Simulation summary

1. alpha-GaN, Ga-site Nb (Nb_Ga), chemical potentials referenced to the elemental phases: HSE06 (remark: a hybrid suits this metal reservoir poorly; not checked against measurements) defect formation energy with EF halfway between the VBM and CBM -0.36 eV, energetically most favorable charge state, Fermi level halfway between VBM and CBM 2 e, defect formation energy ΔHD,q (q = +2, EF = EV) -3.57 eV, defect formation energy ΔHD,q (q = +1, EF = EV) -1.20 eV, defect formation energy ΔHD,q (q = 0, EF = EV) 1.84 eV
2. t-ZrO₂, Zr-site Ag (Ag_Zr), chemical potentials referenced to the elemental phases: rev-vdW-DF2 with HSE06 band edges (remark: not checked against measurements) defect formation energy with EF halfway between the VBM and CBM 10.32 eV, energetically most favorable charge state, Fermi level halfway between VBM and CBM -3 e